Calculated properties

Compound, Space group, System, measured, Functional, Remark, Formation energy [eV per atom]
monoclinic CoC4N2H8O4, No. 12, -, -, SOGGA, doubtful: it includes the strain energy of another functional's geometry, -0.57
monoclinic Lu5Ir2, No. 15, -, -, HSE06, doubtful: it includes the strain energy of another functional's geometry, -0.78
orthorhombic WAs2, No. 36, -, -, vdW-DF2, doubtful: it includes the strain energy of another functional's geometry, 0.34
orthorhombic MnRu5, No. 38, -, -, r2SCAN, doubtful: it includes the strain energy of another functional's geometry, 0.10
monoclinic Sc5SiSe3S, No. 8, -, -, AM05, doubtful: it includes the strain energy of another functional's geometry, -1.53
orthorhombic Cs2Pd3S4, No. 69, -, -, PBEsol, -, -0.82
tetragonal BaCaZn, No. 129, -, -, PBEsol, -, -0.12
hexagonal Mg2FeGa3, No. 194, -, -, r2SCAN, doubtful, -0.09
tetragonal NiB, No. 141, -, "NiB (orthorhombic, Cmcm): formation enthalpy = -46.4 kJ/mol (298 K)", LDA, doubtful: it includes the strain energy of another functional's geometry, -0.29
monoclinic Ga4Se3S, No. 12, -, -, r2SCAN-L, doubtful: it includes the strain energy of another functional's geometry, -0.68
rhombohedral MgYCoCu3, No. 160, -, -, r2SCAN, -, -0.12
triclinic ZnVO3, No. 2, -, -, r2SCAN+rVV10, doubtful: it includes the strain energy of another functional's geometry, -2.14
monoclinic Ba2GeP2, No. 14, -, -, r2SCAN, -, -1.05
tetragonal Ti2NiPd5, No. 139, -, -, r2SCAN, -, -0.60
CsCl-type YAl, -, -, -, HSE06, doubtful: it includes the strain energy of another functional's geometry, -0.50
BaAuO2, C2/m, -, -, r2SCAN+D3(BJ)-ATM, doubtful: it includes the strain energy of another functional's geometry, -1.66
rhombohedral Ca2BiSbO6, No. 148, -, -, PBEsol, -, -2.11
SrSbO2Cl, P21/m, -, -, SevenNet-0 (machine-learned potential), -, -2.14
monoclinic Mo2Mn2VCo, No. 12, -, -, PBEsol, -, -0.11
hexagonal Be2Hf, No. 191, -, -, optB86b-vdW, doubtful: it includes the strain energy of another functional's geometry, -0.17
monoclinic Sb4SSeTe4, No. 8, "2D slab, 1 ML", -, r2SCAN+D3(BJ), -, -0.10
monoclinic CaLaCuTe3, No. 11, -, -, PBEsol, -, -1.16
rhombohedral Sb6TeO12, No. 148, -, -, MACE-MPA-0+D3(BJ) (machine-learned potential), -, -1.46
orthorhombic VRh2, No. 62, -, -, PBEsol, -, -0.37
monoclinic KAl2NbO6, No. 15, -, -, PBEsol, -, -2.72
monoclinic CaThI6, No. 12, "2D slab, 1 ML", -, r2SCAN, doubtful: it includes the strain energy of another functional's geometry, -1.72
Ca2CdPSb, Cmc21, -, -, r2SCAN, -, -1.01
tetragonal LaCo4B4, No. 86, -, -, r2SCAN, -, -0.37
tetragonal Sn3PbSSe2Te, No. 139, -, -, PBEsol, -, -0.40
rhombohedral Y4Ir2Pd, No. 166, -, -, rMS-RPBEl, doubtful: it includes the strain energy of another functional's geometry, -0.77
Cr3Pt5, Cmmm, -, -, PET-OMat-S (machine-learned potential), -, -0.22
trigonal Ru3RhPt2, No. 156, -, -, LDA, doubtful: it includes the strain energy of another functional's geometry, 0.01